Calculated properties

r²SCAN run on Na2AgBr3 (space group Immm) finished: formation energy = -1.44 eV atom⁻¹
r2SCAN+D4 run on antiperovskite IK3O finished: formation energy = -1.49 eV atom⁻¹
GGA-PBEsol run on K3H3Br2ClI3 (space group P1) finished: formation energy = -1.03 eV atom⁻¹
r²SCAN run on MgGe2 (space group R-3m) finished: formation energy = -0.05 eV atom⁻¹
optB86b-vdW run on trigonal C6NbTa4V (space group No. 156) finished: formation energy = -0.64 eV atom⁻¹
GGA-PBEsol run on rhombohedral CuRhS2 (space group No. 166) finished: formation energy = -0.38 eV atom⁻¹
GGA-PBEsol run on rhombohedral NV2Zn (space group No. 166) finished: formation energy = -0.76 eV atom⁻¹
GGA-PBEsol run on tetragonal NaO4PV (space group No. 82) finished: formation energy = -1.99 eV atom⁻¹
SevenNet-0 (machine-learned potential) run on tetragonal Nb3Ta (space group No. 129) finished: formation energy = -0.01 eV atom⁻¹
r2SCAN+rVV10 run on Mo3Cu (space group Pm-3n) finished: formation energy = 0.16 eV atom⁻¹
HSE run on cubic MnZn4 (space group No. 229) (remark: not the ground state) finished: formation energy = 0.34 eV atom⁻¹
GGA-PBEsol run on orthorhombic CdMgSe2 (space group No. 26) finished: formation energy = -0.89 eV atom⁻¹
DFT-LDA run on orthorhombic AlCuSeTe (space group No. 24) finished: formation energy = -0.46 eV atom⁻¹
HSE run on tetragonal Mo2VW3 (space group No. 123) finished: formation energy = -0.08 eV atom⁻¹
rMS-RPBEl run on triclinic CuGa2LiS3Se (space group No. 1) (remark: doubtful: it includes the strain energy of another functional's geometry) finished: formation energy = -0.70 eV atom⁻¹
MACE-MPA-0+D3(BJ) (machine-learned potential) run on AsSeCl (space group P21/m) finished: formation energy = -0.46 eV atom⁻¹
MS0 run on rhombohedral Ge3N8Si2Sn (space group No. 166) finished: formation energy = -0.15 eV atom⁻¹
MACE-MPA-0 (machine-learned potential) run on tetragonal CHfN3Nb3 (space group No. 107) finished: formation energy = -1.05 eV atom⁻¹
HSE run on Li2NaAuO (space group P4/mmm) finished: formation energy = -1.03 eV atom⁻¹
r2SCAN+D3(BJ) run on tetragonal SeTe3Zr4 (space group No. 107) finished: formation energy = -1.12 eV atom⁻¹
RPA@r2SCAN run on orthorhombic AlNOZn (space group No. 26) finished: formation energy = -1.73 eV atom⁻¹
GGA-PBEsol run on tetragonal AlCu4Ni (space group No. 123) (remark: doubtful: it relaxed to a cell whose proportions differ from the given one's by over 8%) finished: formation energy = -0.07 eV atom⁻¹
SevenNet-0 (machine-learned potential) run on cubic CoCrFeSi (space group No. 216) finished: formation energy = -0.31 eV atom⁻¹
DFT-LDA run on tetragonal AsMgTl (space group No. 129) finished: formation energy = -0.31 eV atom⁻¹
MACE-MPA-0 (machine-learned potential) run on monoclinic Si4TaZr3 (space group No. 6) finished: formation energy = -0.82 eV atom⁻¹
HSE run on orthorhombic CSiZr2 (space group No. 31) (remark: doubtful: it includes the strain energy of another functional's geometry) finished: formation energy = -0.54 eV atom⁻¹
r²SCAN run on tetragonal AgHf2W (space group No. 123) finished: formation energy = 0.00 eV atom⁻¹
r2SCAN+D3(BJ) run on monoclinic Se2Te (space group No. 5) finished: formation energy = -0.01 eV atom⁻¹
HSE run on tetragonal Mg2PtSi2 (space group No. 127) finished: formation energy = -0.55 eV atom⁻¹
r²SCAN run on TiTa2B4 (space group Immm) finished: formation energy = -0.97 eV atom⁻¹
optB88-vdW run on trigonal Cl2SSr2 (space group No. 164) (remark: doubtful: it relaxed to a cell whose proportions differ from the given one's by over 8%) finished: formation energy = -2.64 eV atom⁻¹
BEEF-vdW run on tetragonal Al2Ru3Si (space group No. 123) finished: formation energy = -0.70 eV atom⁻¹